Simulation summary

Task: estimate the r2SCAN+rVV10 result for As3 Ge1 Ni4 (P6<sub>3</sub>/mmc).
Answer: ρ 8.00 g cm⁻³, formation energy ΔE<sub>cp</sub> relative to the most competing phases 7 meV per atom, cohesion energy 4.41 eV per atom and total DOS at the Fermi energy 0.44 per eV per atom

Q: What does r2SCAN+rVV10 give for Bi3 Hf1 K3 S8 (R-3m)?
A: The ρ is 4.85 g cm⁻³, the formation energy ΔE<sub>cp</sub> relative to the most competing phases is 40 meV per atom and the cohesion energy is 3.87 eV per atom.

Q: What does r2SCAN+rVV10 give for Ba3 Rb1 Si4 (Pmmn)?
A: The ρ is 3.98 g cm⁻³, the formation energy ΔE<sub>cp</sub> relative to the most competing phases is 59 meV per atom, the cohesion energy is 3.75 eV per atom and the total DOS at the Fermi energy is 0.35 per eV per atom.

Task: estimate the r²SCAN result for Hf1 N3 Sc2 (P-3m1).
Answer: ρ 7.52 g cm⁻³, formation energy ΔE<sub>cp</sub> relative to the most competing phases 13 meV per atom, cohesion energy 6.95 eV per atom and total DOS at the Fermi energy 0.17 per eV per atom

Q: What does r²SCAN give for Ba1 Cr1 Na2 O5 (I4/mcm)?
A: The ρ is 3.93 g cm⁻³, the formation energy ΔE<sub>cp</sub> relative to the most competing phases is 44 meV per atom, the cohesion energy is 4.61 eV per atom and the total DOS at the Fermi energy is 0.19 per eV per atom.

Q: What does r2SCAN+rVV10 give for ordered Sn<sub>0.125</sub>Ge<sub>0.5</sub>Si<sub>0.375</sub> (I-42m)?
A: The ρ is 4.51 g cm⁻³, the formation energy ΔE<sub>cp</sub> relative to the most competing phases is 39 meV per atom and the cohesion energy is 4.23 eV per atom.

Task: estimate the r²SCAN result for Cl16 Li31 Mn1 O8 (P4mm).
Answer: ρ 2.16 g cm⁻³, formation energy ΔE<sub>cp</sub> relative to the most competing phases 61 meV per atom and cohesion energy 3.66 eV per atom

Task: estimate the r²SCAN result for K2BaMo2O8 (R-3m).
Answer: ρ 4.00 g cm⁻³ and cohesion energy 5.41 eV per atom

Q: What does r²SCAN give for As1 Ni2 Si1 (P2<sub>1</sub>/m)?
A: The ρ is 6.96 g cm⁻³, the formation energy ΔE<sub>cp</sub> relative to the most competing phases is 84 meV per atom, the cohesion energy is 4.55 eV per atom and the total DOS at the Fermi energy is 0.42 per eV per atom.

Task: estimate the r2SCAN+U result for NiScAlO4 (P4122).
Answer: ρ 4.44 g cm⁻³ and formation energy ΔE<sub>cp</sub> relative to the most competing phases 48 meV per atom

Task: estimate the r²SCAN result for ordered Ga<sub>0.5</sub>Al<sub>0.5</sub> (P4/nmm).
Answer: ρ 4.81 g cm⁻³, formation energy ΔE<sub>cp</sub> relative to the most competing phases 86 meV per atom, cohesion energy 3.13 eV per atom and total DOS at the Fermi energy 0.36 per eV per atom

Task: estimate the r²SCAN result for In13 Sr19 (P4/m).
Answer: ρ 4.19 g cm⁻³, formation energy ΔE<sub>cp</sub> relative to the most competing phases 38 meV per atom, cohesion energy 2.49 eV per atom and total DOS at the Fermi energy 0.68 per eV per atom

Experimentally, Bi2 O3 (P21/c) has a cohesive energy of 1735.6 kJ/mol (298 K, enthalpy of atomisation at 298.15 K). Experimentally, Bi2 O3 (phase not stated) has a density of 9.044 g/cm³ (from fused basic nitrate).
Task: estimate the r²SCAN result for Bi2 O3 (I-43d).
Answer: ρ 7.07 g cm⁻³, formation energy ΔE<sub>cp</sub> relative to the most competing phases 161 meV per atom and cohesion energy 3.74 eV per atom

Task: estimate the r²SCAN result for Br6 Sn1 Tc2 (P3).
Answer: ρ 5.07 g cm⁻³, formation energy ΔE<sub>cp</sub> relative to the most competing phases 239 meV per atom and cohesion energy 3.01 eV per atom

Q: What does r²SCAN give for O4 Sn3 (P2<sub>1</sub>/c)?
A: The ρ is 6.07 g cm⁻³, the formation energy ΔE<sub>cp</sub> relative to the most competing phases is 40 meV per atom and the cohesion energy is 4.58 eV per atom.

Task: estimate the r²SCAN result for Sc6Ni13Pt3Si7 (R3m).
Answer: ρ 7.81 g cm⁻³, formation energy ΔE<sub>cp</sub> relative to the most competing phases 26 meV per atom, cohesion energy 5.46 eV per atom and total DOS at the Fermi energy 0.65 per eV per atom